DFT results

We ran r²SCAN + spin-orbit coupling on MoTeSe (P63mc) and found that its valence spin splitting is 0.00 meV, its valence spin splitting coefficient α is 0.05 eV Å and its conduction spin splitting is 12 meV. We ran r²SCAN+U+rVV10 on RbNaCo$_{2}$Cl$_{8}$ (P1) and found that its electron density of states mass is 21 m_e, its effective density of conduction states at 300 K is 2.4e+21 per cm³, its distance to the next conduction band of its spin is 0.00 eV, its hole mass is 14 m_e, its hole density of states mass is 12 m_e and its effective density of valence states at 300 K is 1.1e+21 per cm³. We ran r2SCAN on NbPt$_{9}$Ga$_{2}$ (P4/mmm) and found that its unscreened plasma energy of free electrons is 2.80 eV, its sunlight absorbed by an opaque piece is 40 %, its daylight through a 10 nm film is 10 %, its width of hyperbolic range is 0.00 eV and its mean interband ε2 from 800 to 2500 nm is 33. When SrLaAu$_{10}$ (Pmmm) is calculated with r2SCAN, the interband ε2 (3 eV) is 7.8 and the interband ε2 (5 eV) is 5.7.